First-principles data

Calculations on ordered MnNi6In0.5Ga0.5 in I4/mmm with SevenNet-0 (machine-learned potential) yield a bulk modulus of 138 GPa.
With r²SCAN+D3(BJ), we obtain for ordered Cs0.5Rb0.5AgBr3 in I-4m2 (remark: doubtful: it includes the strain energy of another functional's geometry) a ΔH_mix relative to RbAgBr3 (I4/m) and CsAgBr3 (I4/m) of 0.755 meV/atom.